Calculated properties

1. O2* dissociation to 2 O* on CH2CHCH2/Ir(211) at a coverage of 1.8 CH2CHCH2/nm², 1.09 nm² cell: harmonic transition-state theory on RPBE//rev-vdW-DF2 (remark: any barrier to entering the layer is left out; no saddle was found on the path) log10(reaction probability per collision from the gas) at 300 °C, site blocking by the layer ignored 0.0
2. decomposition of AlH3(N(CH3)3)* to AlH3* + N(CH3)3* on Ru(0001) with a preadsorbed O layer of 9.8 nm⁻², 1.02 nm² cell: harmonic transition-state theory on RPBE//rev-vdW-DF2 (remark: the barrier may be too high, as the path starts above the reactants' lowest state; any barrier to entering the layer is left out; may be too fast, as any rise to the separated fragments isn't counted) log10(reaction probability per collision from the gas) at 300 °C, site blocking by the layer ignored -0.1
3. N2O(ads) → NO(ads) + N(ads) on Mo(110) at an O precoverage of 10.7 nm⁻², 1.12 nm² cell: harmonic transition-state theory on rev-vdW-DF2 (remark: this method missed its lab check on clean surfaces' barriers; the layer has a lower arrangement that the search missed; the barrier may be far too high, as the path may not begin at the reactant's lowest pose; the layer rearranges into a higher form than its reference, and a lower one may exist; the barrier may be far too high, as the top wasn't joined to the reactant; no saddle, as the path falls straight to the products) log10(reaction probability per collision from the gas) at 300 °C, site blocking by the layer ignored 0.0
4. RhH(PF3)4(ads) → Rh(PF3)4(ads) + H(ads) on Rh(111) at an O precoverage of 7.6 nm⁻², 1.57 nm² cell: harmonic transition-state theory on optB88-vdW//rev-vdW-DF2 (remark: the same calculation in rev-vdW-DF2 missed its lab check on clean surfaces' barriers; the layer has a lower arrangement that the search missed; the search may have missed a lower arrangement of the layer; may be too fast, as any rise to the separated fragments isn't counted) log10(reaction probability per collision from the gas) at 300 °C, site blocking by the layer ignored -5.7